- V3Mo2Rh (space group #123), (110) surface plane, thickness t = 4.3 Å: r2SCAN+SOC WF 4.53 eV
- AuBi2F12 (space group P-1): rev-vdW-DF2 heat of formation -1.69 eV atom⁻¹
- HfWSi2C4 (space group P3m1): r2SCAN meta-GGA lattice constant a 3.207 Å, c 11.02 Å, theoretical density 7.891 g/cm³, average distance from each atom to its closest neighbor 1.952 Å, minimum atomic pair distance r_min 1.926 Å
- B19 VPt, (001) surface plane, thickness t = 14.2 Å: r2SCAN meta-GGA average distance from each atom to its closest neighbor 2.656 Å, film thickness (nucleus to nucleus) 12.48 Å, minimum atomic pair distance r_min 2.639 Å
- Ge7C (space group #25): r2SCAN+rVV10 (remark: doubtful: it includes the strain energy of another functional's geometry) heat of formation 0.26 eV atom⁻¹
- GaAl3As4 (space group #121), neutral As vacancy, relative to the pure elements, supercell of 32 atoms: DFT (PBEsol) (remark: doubtful) formation enthalpy 3.65 eV
- Sr2Ag2Ge (space group C2/c): rev-vdW-DF2 near-Fermi-level density of states (DOS, window half-width ≈ 0.2 eV) 0.254 states/eV per atom
- β-Mn-type Mo3Al2C, Cd-on-Mo substitution, site fraction 1/12: OFR2 (remark: doubtful: it includes the strain energy of another functional's geometry) ΔE_sub 2.02 eV
- wurtsalt ZnZrN2, Ge-on-N substitution (6-fold site), site fraction 1/18: MS-B86bl (remark: doubtful: it includes the strain energy of another functional's geometry) ΔE_sub 3.50 eV
- ScSnO2 (space group #166): DFT (PBEsol) near-Fermi-level density of states (DOS, window half-width ≈ 0.4 eV) 0.123 states/eV per atom
- CsKCd2Sb2 (space group #164), (11-20) surface plane, thickness t = 9.6 Å: PBEsol+D3(BJ) E_vac − E_CBM 2.86 eV
- RuFeP4 (space group #10), neutral Ru vacancy, relative to the pure elements, supercell of 24 atoms: MS-B86bl (remark: doubtful: it includes the strain energy of another functional's geometry) formation enthalpy 4.23 eV